Computed values

formula  system  method  remark  result
amorphous In-Ga-Zn-O (In:Ga:Zn = 10:1:1)  O atom (bonded to 3 In and 1 Zn at 2.17 to 2.25 Å), undefected host, quenched structure no. 5  LAK on r2SCAN geometries  such values missed their lab check; a learned potential made the glass  nuclear quadrupole coupling constant C_Q of ¹⁷O 3.51 MHz
amorphous In-Ga-Zn oxide (In:Ga:Zn = 3:2:1)  O atom (bonded to 3 In; 3.05 Å from the defect) at interstitial H (charge -1; as a hydroxyl; nearest metals Ga at 2.6 Å, In at 2.7 Å, In at 2.8 Å, In at 3.0 Å and In at 3.4 Å)  DFT (r2SCAN)  such values missed their lab check; a learned potential made the glass; it may ionize in a larger cell; metals trap two of the electrons, and in HSE06 such forms are almost never as stable as charge +1  nuclear quadrupole coupling constant C_Q of ¹⁷O 5.54 MHz; asymmetry parameter of the nuclear quadrupole interaction 0.54
amorphous In2O3 (a-In2O3)  O atom (bonded to 4 In at 2.08 to 2.38 Å), undefected host, quenched structure no. 5  r2SCAN with semicore states  such values missed their lab check; a learned potential made the glass  nuclear quadrupole coupling constant C_Q of ¹⁷O 1.87 MHz
amorphous In-Ga oxide (In:Ga = 2:1)  O atom (bonded to 1 In and 2 Ga at 1.84 to 2.04 Å), defect-free, quenched sample 6  r2SCAN with semicore states  such values missed their lab check; a learned potential made the glass  nuclear quadrupole coupling constant C_Q of ¹⁷O 5.42 MHz
amorphous In-Ga-Zn oxide (In:Ga:Zn = 2:3:1)  O atom (bonded to 1 In and 2 Ga; to 3 Ga without the defect; 3.76 Å from the defect) at interstitial H (charge -1; as a hydroxyl; nearest metals Ga at 2.1 Å, Ga at 2.3 Å, In at 2.4 Å, Zn at 2.7 Å and Zn at 3.2 Å)  LAK on r2SCAN geometries  such values missed their lab check; a learned potential made the glass; the structure isn't a minimum in HSE06; metals trap two of the electrons, and in HSE06 such forms are almost never as stable as charge +1  nuclear quadrupole coupling constant C_Q of ¹⁷O 4.39 MHz
non-crystalline In-Ga oxide of metal composition In:Ga = 3:1  O atom (bonded to 1 In and 2 Ga; 2.79 Å from the defect) at interstitial H (charge -1; as H on metal; nearest metals Ga at 1.6 Å, In at 2.4 Å, In at 3.1 Å, In at 3.3 Å and Ga at 3.6 Å)  DFT (r2SCAN)  such values missed their lab check; a learned potential made the glass; usually not the lowest form at this charge; includes a lasting rearrangement of the glass; the sign means little, as η is near 1  nuclear quadrupole coupling constant C_Q of ¹⁷O -4.90 MHz; asymmetry parameter of the nuclear quadrupole interaction 0.91
non-crystalline Ga-Zn oxide of metal composition Ga:Zn = 1:2  O atom (bonded to 1 Ga and 3 Zn; 3.39 Å from the defect) at interstitial H (charge -1; as a hydroxyl; nearest metals Zn at 2.4 Å, Zn at 2.5 Å, Zn at 2.6 Å, Zn at 2.6 Å and Ga at 3.2 Å)  LAK on r2SCAN geometries  such values missed their lab check; a learned potential made the glass; metals trap two of the electrons, and in HSE06 such forms are almost never as stable as charge +1; includes a lasting rearrangement of the glass; the sign means little, as η is near 1  nuclear quadrupole coupling constant C_Q of ¹⁷O -1.79 MHz
amorphous In-Ga-Zn-O (In:Ga:Zn = 1:4:1)  O atom (bonded to 2 Ga and 1 Zn; 2.58 Å from the defect) at interstitial H (charge -1; as a hydroxyl; nearest metals Ga at 2.5 Å, Zn at 2.5 Å, Ga at 2.5 Å, Ga at 2.5 Å and Ga at 2.7 Å)  DFT (r2SCAN)  such values missed their lab check; a learned potential made the glass; metals trap two of the electrons, and in HSE06 such forms are almost never as stable as charge +1; includes a lasting rearrangement of the glass  nuclear quadrupole coupling constant C_Q of ¹⁷O 5.35 MHz; asymmetry parameter of the nuclear quadrupole interaction 0.29
non-crystalline In-Zn oxide of metal composition In:Zn = 2:1  O atom (bonded to 3 In and 1 Zn; to 2 In and 1 Zn without the defect; 2.67 Å from the defect) at interstitial H (charge -1; as H on metal; nearest metals In at 2.0 Å, In at 2.1 Å, In at 2.8 Å, In at 3.0 Å and Zn at 3.0 Å)  LAK on r2SCAN geometries  such values missed their lab check; a learned potential made the glass; usually not the lowest form at this charge; includes a lasting rearrangement of the glass  nuclear quadrupole coupling constant C_Q of ¹⁷O -3.25 MHz
amorphous In-Ga-Zn-O (In:Ga:Zn = 3:1:2)  O atom (bonded to 3 In and 1 Zn; 3.24 Å from the defect) at an O vacancy with one H 2.0 Å away (charge -1; as H on metal; the missing O was bonded to 3 In; the metals nearest to the vacant site are In at 1.7 Å, In at 1.7 Å, In at 2.2 Å, Ga at 3.6 Å and Ga at 3.6 Å)  HSE06 on r2SCAN geometries  such values missed their lab check; a learned potential made the glass; metals trap two of the electrons, and in HSE06 such forms are almost never as stable as charge +1  nuclear quadrupole coupling constant C_Q of ¹⁷O 1.85 MHz
non-crystalline Ga-Zn oxide of metal composition Ga:Zn = 1:1  O atom (bonded to 2 Ga and 2 Zn; to 2 Ga and 1 Zn without the defect; 3.88 Å from the defect) at interstitial H (charge -1; as H on metal; nearest metals Zn at 1.7 Å, Zn at 1.7 Å, Zn at 3.2 Å, Ga at 3.3 Å and Ga at 3.3 Å)  DFT (r2SCAN)  such values missed their lab check; a learned potential made the glass; usually not the lowest form at this charge  nuclear quadrupole coupling constant C_Q of ¹⁷O 4.63 MHz; asymmetry parameter of the nuclear quadrupole interaction 0.10
amorphous In-Ga-Zn-O (In:Ga:Zn = 1:2:1)  O atom (bonded to 1 In, 1 Ga and 1 Zn at 1.82 to 2.11 Å), undefected host, quenched structure no. 8  r2SCAN with semicore states  such values missed their lab check; a learned potential made the glass  nuclear quadrupole coupling constant C_Q of ¹⁷O 4.28 MHz
amorphous InGaZnO4 (a-InGaZnO4)  O atom (bonded to 2 In and 2 Ga; 2.78 Å from the defect) at an O vacancy (charge +2; the missing O was bonded to 2 Ga and 1 Zn; nearest metals Zn at 2.1 Å, Ga at 2.4 Å, Zn at 2.9 Å, Ga at 2.9 Å and In at 3.1 Å)  DFT (r2SCAN)  such values missed their lab check; a learned potential made the glass; the sign means little, as η is near 1  nuclear quadrupole coupling constant C_Q of ¹⁷O -3.52 MHz; asymmetry parameter of the nuclear quadrupole interaction 0.91
amorphous In-Ga-Zn-O (In:Ga:Zn = 3:1:1)  O atom (bonded to 2 In and 2 Zn at 2.00 to 2.12 Å), undefected host, quenched structure no. 7  r2SCAN with semicore states  such values missed their lab check; a learned potential made the glass  nuclear quadrupole coupling constant C_Q of ¹⁷O 2.09 MHz
amorphous Ga2O3 (a-Ga2O3)  O atom (bonded to 2 Ga at 1.76 to 1.78 Å), undefected host, quenched structure no. 5  LAK on r2SCAN geometries  such values missed their lab check; a learned potential made the glass  nuclear quadrupole coupling constant C_Q of ¹⁷O -5.83 MHz
non-crystalline In-Ga oxide of metal composition In:Ga = 1:1  O atom (bonded to 3 Ga at 1.88 to 1.93 Å), undefected host, quenched structure no. 7  r2SCAN with semicore states  such values missed their lab check; a learned potential made the glass  nuclear quadrupole coupling constant C_Q of ¹⁷O 5.07 MHz
non-crystalline Ga-Zn oxide of metal composition Ga:Zn = 2:1  O atom (bonded to 2 Ga and 1 Zn at 1.84 to 2.03 Å), undefected host, quenched structure no. 8  r2SCAN with semicore states  such values missed their lab check; a learned potential made the glass  nuclear quadrupole coupling constant C_Q of ¹⁷O 5.42 MHz
non-crystalline In-Ga oxide of metal composition In:Ga = 1:2  O atom (bonded to 2 In and 1 Ga; 3.51 Å from the defect) at an O vacancy holding two H (charge +2; as one H on metal and a hydroxyl; the missing O was bonded to 2 In and 1 Ga; nearest metals Ga at 1.9 Å, In at 2.3 Å, In at 2.4 Å, In at 3.4 Å and Ga at 3.5 Å)  LAK on r2SCAN geometries  such values missed their lab check; a learned potential made the glass; includes a lasting rearrangement of the glass  nuclear quadrupole coupling constant C_Q of ¹⁷O 5.88 MHz
non-crystalline In-Zn oxide of metal composition In:Zn = 1:2  O atom (bonded to 3 In and 1 Zn; 3.20 Å from the defect) at an O vacancy (charge +2; the missing O was bonded to 1 In and 3 Zn; nearest metals Zn at 1.6 Å, Zn at 2.2 Å, Zn at 2.2 Å, In at 3.2 Å and In at 3.3 Å)  HSE06 on r2SCAN geometries  such values missed their lab check; a learned potential made the glass; includes a lasting rearrangement of the glass  nuclear quadrupole coupling constant C_Q of ¹⁷O 3.00 MHz
amorphous Ga-Zn oxide (Ga:Zn = 5:1)  O atom (bonded to 3 Ga; 3.32 Å from the defect) at an O vacancy (charge 0; the missing O was bonded to 3 Ga; nearest metals Ga at 1.5 Å, Ga at 1.5 Å, Ga at 2.0 Å, Ga at 3.2 Å and Zn at 3.3 Å)  HSE06 on r2SCAN geometries  such values missed their lab check; a learned potential made the glass  nuclear quadrupole coupling constant C_Q of ¹⁷O 6.45 MHz
non-crystalline In-Ga oxide of metal composition In:Ga = 1:5  O atom (bonded to 3 Ga; 3.97 Å from the defect) at an O vacancy with two H 4.2 and 7.2 Å away (charge +2; as one H on metal and a hydroxyl; the missing O was bonded to 3 Ga; the metals nearest to the vacant site are Ga at 1.9 Å, Ga at 2.2 Å, Ga at 2.3 Å, Ga at 3.0 Å and Ga at 3.0 Å)  DFT (r2SCAN)  such values missed their lab check; a learned potential made the glass  nuclear quadrupole coupling constant C_Q of ¹⁷O 3.22 MHz; asymmetry parameter of the nuclear quadrupole interaction 0.53
amorphous In-Ga-Zn-O (In:Ga:Zn = 1:1:4)  O atom (bonded to 2 In and 2 Zn; 3.44 Å from the defect) at an O vacancy holding one H (charge -1; as H on metal; the missing O was bonded to 1 In and 2 Zn; nearest metals Zn at 1.6 Å, Zn at 1.8 Å, In at 1.8 Å, Zn at 2.8 Å and In at 2.9 Å)  DFT (r2SCAN)  such values missed their lab check; a learned potential made the glass; metals trap two of the electrons, and in HSE06 such forms are almost never as stable as charge +1  nuclear quadrupole coupling constant C_Q of ¹⁷O -3.24 MHz; asymmetry parameter of the nuclear quadrupole interaction 0.64
amorphous In-Ga-Zn-O (In:Ga:Zn = 2:1:3)  O atom (bonded to 1 In and 3 Zn; 2.78 Å from the defect) at interstitial H (charge +1; as a hydroxyl; nearest metals Zn at 2.2 Å, Zn at 2.4 Å, Zn at 2.4 Å, Zn at 2.5 Å and Zn at 3.2 Å)  HSE06 on r2SCAN geometries  such values missed their lab check; a learned potential made the glass; includes a lasting rearrangement of the glass; the sign means little, as η is near 1  nuclear quadrupole coupling constant C_Q of ¹⁷O 2.00 MHz
amorphous In-Zn oxide (In:Zn = 1:5)  O atom (bonded to 4 Zn; 2.91 Å from the defect) at interstitial H (charge +1; as a hydroxyl; nearest metals Zn at 2.3 Å, Zn at 2.3 Å, Zn at 2.6 Å, Zn at 2.6 Å and Zn at 2.7 Å)  HSE06 on r2SCAN geometries  such values missed their lab check; a learned potential made the glass  nuclear quadrupole coupling constant C_Q of ¹⁷O -2.81 MHz